Simulation summary

At the harmonic transition-state theory on RPBE//rev-vdW-DF2 level, the reaction SiHN(CH3)2* → SiN(CH3)2* + H* on Mo(110) shows a log10 of the forward rate constant in s⁻¹ at 200 °C of 13.0, a log10 of the forward rate constant in s⁻¹ at 300 °C of 13.0, a log10 of the forward rate constant in s⁻¹ at 400 °C of 13.0 and a log10 of the reverse reaction rate per site in s⁻¹ at unit coverages and 300 °C of 9.6. At the r2SCAN meta-GGA level, an interstitial Ti atom (Ti(i)) in α-Ge (lowest-energy configuration for each charge state) shows a defect relaxation volume in charge state +1 at EF = E_VBM of 14.4 Å³, a charge-state +1 relaxation volume, Fermi level pinned to the conduction band edge of 21.9 Å³, a biaxial strain coefficient of the formation energy ((001) plane, tensile strain positive) in charge state +1, Fermi energy at the valence-band maximum of -84 meV/% and a strain sensitivity of the charged-state formation energy at the VBM, q = +1, uniaxial tensile stress along [110], signed per unit tensile strain of -41 meV/%.